Simulation summary

K3LaNd2Te6 in C2/m | r²SCAN+rVV10 | atomic volume: 37.4 Å^3/atom
La2SnSe in Cmcm | r²SCAN+rVV10 | free-carrier plasma frequency: 2.57 eV | root-mean-square Fermi velocity: 3.46 ×10⁵ m/s | product of electrical resistivity ρ and carrier mean free path λ: 29.3 ×10⁻¹⁶ Ω m² | minimum plasma frequency: 2.15 eV | maximum plasma frequency: 2.96 eV | product of resistivity and electron mean free path along the most favourable axis: 22.6 ×10⁻¹⁶ Ω m²
Pt2Cu3 in C2/m | DFT (r2SCAN) | free-carrier plasma energy without interband screening: 5.09 eV | lowest unscreened intraband plasma energy over electric-field directions: 4.37 eV | quasi-static Q_LSPR (−ε_1/ε_2) at 633 nm: 0.45 | total solar absorptance of an opaque surface: 34 % | visible transmittance T_vis at a film thickness of 10 nm: 22 % | width of the hyperbolic region: 0.00 eV
Ti3In3Al2 in P-62m | DFT (r2SCAN) | size of the In NMR quadrupolar coupling C_Q: 148 MHz | highest pure quadrupole resonance frequency of indium: 24.6 MHz | EFG V_zz (Al): 0.50 ×10²¹ V/m² | EFG asymmetry (Al): 0.18 | size of the Al NMR quadrupolar coupling C_Q: 1.78 MHz | highest pure quadrupole resonance frequency of aluminum: 0.529 MHz
KYGeSe4 in P21 | r²SCAN+rVV10 shifted to the HSE06 gap | calculated energy difference ΔE (absorption onset minus band gap): 0.13 eV | absorption threshold for vertical transitions at α = 10 μm⁻¹: 3.23 eV | direct absorption coefficient at 589 nm: 0.00 per μm | photovoltaic efficiency limit of a 0.5 μm film from direct optical transitions: 8.5 %
SnGeS2 in Pmn21 | r²SCAN+rVV10 | formation energy per atom: -0.39 eV/atom
Ni13Al4Sb2Si2O28 in C2/m | hybrid DFT (HSE06) | calculated minimum direct energy gap: 3.89 eV | calculated energy gap including spin-orbit interaction: 3.69 eV
MgAg4 in C2/m | DFT (r2SCAN) | elastic constant C44: 47.1 GPa | elastic constant C55: 31.8 GPa | elastic constant C66: 25.3 GPa | elastic constant C15: 7.4 GPa | elastic constant C25: 12.0 GPa | elastic constant C35: -20.6 GPa
cubic SrZrO3 in Pm-3m | DFT (r2SCAN) | electron density-of-states effective mass: 1.5 mₑ | effective density of states for electrons at T = 300 K: 4.5e+19 cm^-3 | energy difference between the first and second conduction bands: 0.00 eV | m_h*: 2.0 mₑ | density of states effective mass of holes: 5.8 mₑ | VB effective density of states at 300 K: 3.5e+20 cm^-3
CoTi3Sn2(PO4)6 in P1 | r²SCAN+U | calculated band gap E_g: 2.41 eV
ZrPt7Ge2 in I4/mmm | DFT (r2SCAN) | L*: 82 | a* (CIELAB colour): -3 | CIELAB b*: 2 | C* (CIELAB color): 3
DyPdIn in P-62m | DFT (r2SCAN) | resistivity–mean free path product along the worst axis: 23.8 ×10⁻¹⁶ Ω m²